Computed values

Bi2SeTe2, sheet, two layers, parallel, Te over Se by PBE+D3(BJ) => interlayer binding energy of the bilayer 0.426 J/m²
BiSbSeTe2, free-standing 2D crystal, bilayer, one layer rotated by 180°, Te directly above Se by MACE-MPA-0+D3(BJ) (machine-learned potential) => interlayer binding energy of the bilayer 0.252 J/m²
ordered In0.5Ga0.5S0.5Se0.5, free-standing 2D crystal, two monolayers in the same orientation, sulfur above selenium by PET-MAD-S 1.6+D3(BJ) (machine-learned potential) => interlayer binding energy of the bilayer 0.166 J/m²
SnSiCS, free-standing 2D crystal, 180°-twisted bilayer, Sn-on-Sn stacking by PBE+D3(BJ) => interlayer binding energy of the bilayer 0.360 J/m²
Ga2SeS, sheet, two layers, turned 180°, Se over S by SevenNet-l3i5+D3(BJ) (machine-learned potential) => interlayer binding energy of the bilayer 0.210 J/m²
InGaSeTe, sheet, two layers, turned 180°, Se over In by MACE-MPA-0+D3(BJ) (machine-learned potential) => interlayer binding energy of the bilayer 0.359 J/m²
WS2 (tungsten sulfide), free-standing 2D crystal, bilayer, parallel stacking, S over S by rev-vdW-DF2 => interlayer binding energy of the bilayer 0.230 J/m²
MnBi2Te4 (manganese bismuth telluride), free-standing 2D crystal, two monolayers in the same orientation, tellurium above bismuth by PET-OMat-S+D3(BJ) (machine-learned potential) => interlayer binding energy of the bilayer 0.370 J/m²
MoTe2 (molybdenum telluride), free-standing 2D crystal, 180°-twisted bilayer with Te in the hollow position by rev-vdW-DF2 => interlayer binding energy of the bilayer 0.299 J/m²
WSe2 (tungsten selenide), free-standing 2D crystal, bilayer, parallel stacking, Se over Se by LDA => interlayer binding energy of the bilayer 0.080 J/m²
Sb2Se2Te, free-standing 2D crystal, bilayer, one layer rotated by 180°, Se directly above Te by PBE+D3(BJ) => interlayer binding energy of the bilayer 0.240 J/m²
InS (indium sulfide), free-standing 2D crystal, bilayer, parallel stacking, S over S by MACE-MPA-0+D3(BJ) (machine-learned potential) => interlayer binding energy of the bilayer 0.193 J/m²